Simulation summary

| Formula | Symmetry | Theory | Remark | Magnetization M [μB per atom] |
|---|---|---|---|---|
| Ca3 Hg1 | Pnma | r²SCAN | the magnetic order is undecided | 0.01 |
| Hg1 S2 Sc4 | Cmcm | r²SCAN | - | 0.00 |
| Ga3 Ge1 Sm2 | Pmm2 | r²SCAN+rVV10 | 4f moments left out | 0.00 |
| Hf1 Ir1 Sn1 | P-62m | r²SCAN | - | 0.00 |
| Ge3 La2 Rh4 Sr1 | P-4m2 | r²SCAN | - | 0.00 |
| Ba2 Ge2 Se5 | Pnma | r²SCAN | - | 0.00 |
| Au1 Cd2 In1 S2 Se2 | Cm | r²SCAN+rVV10 | - | 0.00 |
| Na2Ti2Sb2O | I4/mmm | r²SCAN | - | 0.00 |